Mg3Hf5O13 in P-1, (001)-oriented surface / r2SCAN / valence band maximum below the vacuum level: 7.0 eV
La4MgAl2O10 in I4/mmm, (001)-oriented surface / r2SCAN / valence band maximum below the vacuum level: 3.7 eV
BaBeO2 in R-3c, (01-12) surface / r2SCAN / valence band maximum below the vacuum level: 3.3 eV
In2TeSe4 in I4/m, (110)-oriented surface / r2SCAN+rVV10 / valence band maximum below the vacuum level: 5.6 eV
Ba2Si3O8 in P21/c, (102)-oriented surface / r2SCAN / valence band maximum below the vacuum level: 3.9 eV
Ca3Al2Ge3O12 garnet, (110)-oriented surface / r2SCAN / valence band maximum below the vacuum level: 6.1 eV
LiPaO3 in Cmcm, (010)-oriented surface / r2SCAN / valence band maximum below the vacuum level: 5.0 eV
Ba3TiO5 in I4/mcm, (100)-oriented surface / r2SCAN / valence band maximum below the vacuum level: 2.6 eV
Cs2Cd3TeS3 in Pna21, (100)-oriented surface / r2SCAN+rVV10 / valence band maximum below the vacuum level: 3.1 eV
Sr2SnSe4 in Ama2, (110)-oriented surface / r2SCAN+rVV10 / valence band maximum below the vacuum level: 6.2 eV
NaWS3 in P-1, (110)-oriented surface / r2SCAN+rVV10 / valence band maximum below the vacuum level: 5.9 eV
BaTi3O7 in P21/m, (010)-oriented surface / r2SCAN / valence band maximum below the vacuum level: 6.0 eV
CsMgBi in Pnma, (101)-oriented surface / r2SCAN+rVV10 / valence band maximum below the vacuum level: 2.4 eV
LiPd2ScTe2 in I-42d, (100)-oriented surface / r2SCAN+rVV10 / valence band maximum below the vacuum level: 4.0 eV
NaMg2Zr2TaN6 in Fddd, (130)-oriented surface / r2SCAN / valence band maximum below the vacuum level: 4.1 eV
SnSi2O5 in P21/c, (001)-oriented surface / r2SCAN / valence band maximum below the vacuum level: 5.4 eV